pyrite-type osmium diselenide, Se-site Bi, sublattice concentration 1/16 | MACE-MPA-0 (machine-learned potential) | energy of substitution 1.70 eV
Ti3Ta2NbC6 (space group C2/m) | PET-OMat-S (machine-learned potential) (remark: without LO-TO splitting) | ω$_{max}$(Γ) 698 cm⁻¹
Cr$_2$CO (space group P$\bar{6}$m2, No. 187) | GGA-PBE (remark: doubtful) | elastic stiffness constant C$_{13}$ 167.9 GPa | elastic stiffness constant C$_{33}$ 678.4 GPa | elastic stiffness constant C$_{44}$ 106.6 GPa | polycrystalline Poisson's ratio ν (Hill average) 0.282 | longitudinal acoustic velocity (polycrystalline average) 8.699 km s⁻¹ | polycrystalline transverse sound velocity 4.793 km s⁻¹
NaLiGe$_2$Si$_2$N$_6$ (space group Cm, No. 8) | GGA-PBE | ⟨ε$_∞$⟩ 4.622 | isotropically averaged refractive index n(λ → ∞) 2.150
anti-Ruddlesden-Popper Sr$_4$Sb$_2$O (space group I4/mmm, No. 139) | HSE | computed maximum gap around the Fermi energy 1.587 eV | computed energy gap between occupied and unoccupied states 1.587 eV
GeSi$_5$N$_8$ (space group I$\bar{4}$, No. 82), neutral N vacancy (next to 3 Si), 28-atom cell, μ$_i$ = μ$_i$(pure element) | r²SCAN (remark: doubtful) | energy of formation 5.68 eV
Al$_3$P$_2$As (space group P3m1, No. 156), (11$\bar{2}$0) face, d$_{slab}$ = 9.9 Å | HSE | VBM depth below vacuum 6.04 eV
tetragonal BaNi2As2 (space group I4/mmm), (101) surface, 11.6 Å film | GGA-PBEsol | mean nearest-neighbour (NN) spacing 2.484 Å | extent of the slab's atomic coordinates along the surface normal 10.57 Å | minimum nearest-neighbour distance 2.252 Å
WGeSi (space group Cm, No. 8) | r²SCAN+rVV10 | N(E) within ~0.4 eV of E$_F$ 0.147 states/eV per atom
SrCaNi$_4$As$_4$ (space group C2/m, No. 12), (010) face, d$_{slab}$ = 6.1 Å | MACE-MPA-0 (machine-learned potential) | specific surface energy 0.92 J/m^2
Th$_2$Se$_3$S$_3$ (space group Pm, No. 6) | rVV10 | effective mass of electrons 0.52 m_0
aluminum tantalate (AlTaO$_4$) (space group I4$_1$md, No. 109), (110) face, d$_{slab}$ = 9.2 Å | GGA-PBEsol | specific surface energy 1.24 J/m^2